Calculated properties

With RPBE//r2SCAN+rVV10, we obtain for a neutral Ge atom on C's site in 2×1-reconstructed H-terminated diamond (001) (1.01 nm² supercell) (remark: r2SCAN+rVV10 missed its lab check) a layer-9-to-top-layer segregation energy, negative values favour segregation of -4.62 eV, an E_seg(9→2), negative = favourable of -2.81 eV, a third-layer segregation energy between the dimer rows, referenced to the ninth layer, negative if favourable of -2.17 eV, an E_seg(9→3), site below a dimer row, negative = favourable of 0.14 eV, a segregation energy from the ninth to the fourth atomic layer (between the dimer rows), negative if favourable of -1.31 eV and a segregation energy from the ninth to the fourth atomic layer (under a dimer row), negative if favourable of 0.90 eV. With HSE06-D3(BJ)//r2SCAN+rVV10, we obtain for a neutral P atom on Si's site in clean Si(001)-2×1, strained by +1.5% in its plane (2.44 nm² cell) (remark: r2SCAN+rVV10 missed its lab check; its electronic state is in doubt; the reference's carrier lies at the surface, so it depends on that one's depth) a segregation energy from the ninth atomic layer to the top atomic layer (negative if favourable) of -1.10 eV, an E_seg (9th → 2nd atomic layer), negative when favorable of -0.37 eV, an E_seg (9th → 3rd atomic layer, beneath a dimer row), negative when favorable of -0.52 eV, a segregation energy from the ninth atomic layer to the fourth atomic layer (between the dimer rows), negative if favorable of -0.03 eV, a segregation energy from the ninth atomic layer to the fourth atomic layer (under a dimer row), negative if favorable of -0.58 eV and a segregation energy from the ninth atomic layer to the sixth atomic layer, negative if favorable of -0.13 eV. Calculations on a neutral Pb atom on Ge's site in Ge(001)-(2×1)-Cl surface (1.28 nm² supercell) with rev-vdW-DF2//r2SCAN+rVV10 (remark: r2SCAN+rVV10 missed its lab check) yield a layer-9-to-top-layer segregation energy, negative values favour segregation of -0.23 eV, an E_seg(9→2), negative = favourable of -0.16 eV, a third-layer segregation energy between the dimer rows, referenced to the ninth layer, negative if favourable of -0.19 eV, an E_seg(9→3), site below a dimer row, negative = favourable of -0.01 eV, a segregation energy from the ninth to the fourth atomic layer (between the dimer rows), negative if favourable of -0.15 eV and a segregation energy from the ninth to the fourth atomic layer (under a dimer row), negative if favourable of 0.09 eV. With HSE06-D3(BJ)//r2SCAN+rVV10, we obtain for a neutral S atom on Ge's site in H-covered Ge(001)-2×1 (1.28 nm² cell) (remark: r2SCAN+rVV10 missed its lab check; includes a rearrangement of the surface) a layer-9-to-top-layer segregation energy, negative values favour segregation of -1.38 eV, a third-layer segregation energy between the dimer rows, referenced to the ninth layer, negative if favourable of -0.39 eV and an E_seg(9→3), site below a dimer row, negative = favourable of -0.93 eV. With rev-vdW-DF2//r2SCAN+rVV10, we obtain for a neutral In atom on Ge's site in clean germanium (001) 2×1 surface under an equibiaxial in-plane strain of −3.0% (1.20 nm² supercell) (remark: r2SCAN+rVV10 missed its lab check) a layer-9-to-top-layer segregation energy, negative values favour segregation of -0.99 eV, an E_seg(9→2), negative = favourable of -0.43 eV, a third-layer segregation energy between the dimer rows, referenced to the ninth layer, negative if favourable of -0.36 eV, a segregation energy from the ninth to the fourth atomic layer (between the dimer rows), negative if favourable of -0.16 eV, a segregation energy from the ninth to the fourth atomic layer (under a dimer row), negative if favourable of -0.06 eV and a segregation energy from the ninth to the sixth atomic layer, negative if favourable of -0.06 eV. With HSE06-D3(BJ)//r2SCAN+rVV10, we obtain for a neutral Al atom on Si's site in clean silicon (001) 2×1 surface under an equibiaxial in-plane strain of +1.5% (2.44 nm² supercell) (remark: r2SCAN+rVV10 missed its lab check; a bare dimer is flat rather than buckled in some state; its electronic state is in doubt; may include the trapping of the dopant's carrier; on this stretched face a flat dimer may be lower) a layer-9-to-top-layer segregation energy, negative values favour segregation of -1.44 eV, an E_seg(9→2), negative = favourable of -0.89 eV, a third-layer segregation energy between the dimer rows, referenced to the ninth layer, negative if favourable of -0.59 eV, an E_seg(9→3), site below a dimer row, negative = favourable of -0.91 eV, a segregation energy from the ninth to the fourth atomic layer (between the dimer rows), negative if favourable of -0.50 eV and a segregation energy from the ninth to the sixth atomic layer, negative if favourable of -0.23 eV. With r2SCAN+rVV10, we obtain for a neutral N atom on Si's site in clean silicon (001) 2×1 surface under an equibiaxial in-plane strain of +1.5% (2.44 nm² supercell) (remark: this method missed its lab check; includes a rearrangement of the surface) a layer-9-to-top-layer segregation energy, negative values favour segregation of -2.49 eV, a third-layer segregation energy between the dimer rows, referenced to the ninth layer, negative if favourable of 0.15 eV, an E_seg(9→3), site below a dimer row, negative = favourable of -1.43 eV, a segregation energy from the ninth to the fourth atomic layer (between the dimer rows), negative if favourable of 0.10 eV, a segregation energy from the ninth to the fourth atomic layer (under a dimer row), negative if favourable of -1.79 eV and a segregation energy from the ninth to the sixth atomic layer, negative if favourable of 0.06 eV.